Simulation summary

r2SCAN ΔSCF on r2SCAN+rVV10 geometries run on bare monoclinic-phase ZrO2 (-111) substrate, surface Zr atom (bonded to 6 O, and to N of the adsorbate; 1.3 Å below the adsorbate-free surface's top heavy atom; one of 2 alike) beside reacted SiMe3(NHSiMe3) (split into C3H9Si (on O) and C3H10NSi (on Zr)), surface concentration Γ = 0.75 nm⁻² (remark: its lab check passed, but had no case like this; its calibration, in a metal, may not carry over; other products may be lower; less sure for a transition metal in a compound) finished: core-level Zr 3d5/2 binding energy (from the vacuum level of the adsorbate-free surface, calibrated to one measured line) = 186.68 eV
r2SCAN ΔSCF on r2SCAN+rVV10 geometries run on α-cristobalite SiO2 (101) with silanol number αOH = 4.9 nm⁻² (single silanols), Zr atom (in C6H18N3Zr; bonded to 3 N, and to 2 O of the surface) of the adsorbed product of the step O-H* + Zr(NMe2)4 → O-Zr(NMe2)3* + HNMe2, surface concentration Γ = 0.61 nm⁻² (remark: its lab check passed, but had no case like this; its calibration, in a metal, may not carry over; the product may have lower forms; less sure for a transition metal in a compound) finished: core-level Zr 3d5/2 binding energy (from the vacuum level of the adsorbate-free surface, calibrated to one measured line) = 186.16 eV